Task: estimate the r²SCAN+U result for LuCuCo2O4 (space group P-3m1, #164).
Answer: total magnetic moment per atom 0.0 Bohr magnetons per atom

Q: What does r²SCAN give for Mg2PdPt (space group I4/mmm, #139)?
A: The density is 9.35 g/cc, the energy above the lowest-energy combination of other phases is -9 meV per atom, the cohesion energy is 4.13 eV atom⁻¹ and the DOS(EF) is 0.23 per eV per atom.

Q: What does r²SCAN give for CuBe2WN3 (space group R3m)?
A: The V/N is 9 Å³/atom.

Q: What does r²SCAN+rVV10 give for GeV2S7 (space group P-3m1)?
A: The density is 3.65 g/cc, the energy above the lowest-energy combination of other phases is 186 meV per atom, the cohesion energy is 4.12 eV atom⁻¹ and the DOS(EF) is 0.33 per eV per atom.

Q: What does r²SCAN give for the (001) BaMgSbBr surface (space group P4/nmm, #129) (remark: may be polar)?
A: The surface energy is 1.0 J m-2.

Task: estimate the r²SCAN result for the (010) Li2CdSnGe surface (space group Imma, #74).
Answer: surface energy 0.5 J m-2

Q: What does r²SCAN+U give for SrMo2O4 (space group I41/amd)?
A: The density is 5.64 g/cc.

Task: estimate the r²SCAN result for Ti6IrCu (space group P4/mmm, #123) (remark: the magnetic order is undecided).
Answer: total magnetic moment per atom 0.8 Bohr magnetons per atom